Calculated properties

compound	symmetry	system	method	result
HfCuAl2	P4/mmm	-	HSE06	average DOS within approximately ±0.4 eV of the Fermi level 0.281 states/eV per atom
HfSc3C2Sb2	#156	Ti-on-Sc substitution (site 2 of 3), substituted fraction x = 1/12	r²SCAN	average DOS within approximately ±0.4 eV of the Fermi level 0.450 states/eV per atom
YLaP2	#123	-	HISS	average DOS within approximately ±0.4 eV of the Fermi level 0.033 states/eV per atom
Ca8La2Y6Te15S	Cm	-	mBEEF	average DOS within approximately ±0.4 eV of the Fermi level 0.443 states/eV per atom
BiCu2La5	#140	Pb-on-Bi substitution, substituted fraction x = 1/4	mTASK	average DOS within approximately ±0.4 eV of the Fermi level 0.866 states/eV per atom
Pd2ZrP2	#164	-	PBEsol	average DOS within approximately ±0.4 eV of the Fermi level 0.550 states/eV per atom
IrCo7	Fm-3m	neutral Co vacancy (next to 12 Co), 32-atom cell	PBEsol	average DOS within approximately ±0.4 eV of the Fermi level 1.335 states/eV per atom; spin polarization near the Fermi level -39.96 %; maximum atom-resolved spin moment 1.901 μ_B
Ru6ZrHf5	#65	-	BEEF-vdW	average DOS within approximately ±0.4 eV of the Fermi level 0.290 states/eV per atom
Sn3Ge3Si	Cm	-	r²SCAN	average DOS within approximately ±0.4 eV of the Fermi level 0.046 states/eV per atom
2H-TaS2	P63/mmc	-	LDA	average DOS within approximately ±0.4 eV of the Fermi level 0.649 states/eV per atom
ordered Zr0.5Ti0.5N	#164	-	r2SCAN-L	average DOS within approximately ±0.4 eV of the Fermi level 0.357 states/eV per atom
Pd4La3	#148	Ba-on-La substitution, substituted fraction x = 1/12	HSE06	average DOS within approximately ±0.4 eV of the Fermi level 0.469 states/eV per atom